Computed values

Compound & Space group & Functional & Result \\
\hline
CuPt$_6$Rh$_5$ & Immm & r²SCAN & site moments (Cu) 0.09 μB \\
Ru$_3$SrO$_{12}$ & R3c & r²SCAN & site moments (Ru) 0.25 μB \\
SnIn$_2$La$_9$ & P4/mmm & r²SCAN & site moments (Sn) -0.04 μB \\
UAg$_2$KCl$_8$ & P-1 & r2SCAN+U & site moments (U) 1.15 μB \\
RhRuMn$_6$ & P4/mmm & r²SCAN & site moments (Ru) 0.41 μB; site moments (Rh) 0.35 μB \\
C$_{12}$H$_8$Br$_2$CoN$_4$ & Pnnm & r2SCAN+rVV10 & site moments (Co) 2.52 μB; site moments (Br) 0.10 μB \\
TiNpCl$_6$ & C2/m & r2SCAN+U+rVV10 & site moments (Np) 3.62 μB; site moments (Ti) 0.89 μB \\
Ni$_2$Co & C2/m & r²SCAN & site moments (Co) 1.96 μB \\
Ga$_3$CoMg$_2$ & P6$_3$/mmc & r²SCAN & site moments (Co) 0.51 μB \\
Bi$_2$Mn$_3$Se$_2$ & C2/m & r²SCAN & site moments (Se) -0.11 μB \\
U2SeS3 & R-3m & r2SCAN+rVV10 & site moments (Se) -0.09 μB; site moments (S) -0.08 μB \\
UTlK$_2$Br$_6$ & C2/m & r2SCAN+U & site moments (U) 2.77 μB \\
TlPuO$_5$As & C2/c & r2SCAN+U & site moments (Pu) 3.48 μB \\
AgPt$_2$Pd$_8$ & C2/m & r²SCAN & site moments (Pt) 0.39 μB \\
Pt$_3$Mo & I4/mmm & r²SCAN & site moments (Mo) 0.43 μB \\
Cr$_2$EuCsO$_8$ & P-3m1 & r²SCAN & site moments (Eu) 5.93 μB \\